Computed values

Within r2SCAN, N_O in a-InGaZnO4 (charge state -1, nitride ion, bond lengths N–Ga 1.88 Å and N–Zn 1.91, 1.92 and 1.94 Å) (remark: a learned potential made the glass) is found to have a highest harmonic LVM wavenumber of the defect in a rigid host of 680 cm⁻¹ and a Bader charge of that N of -1.55 e.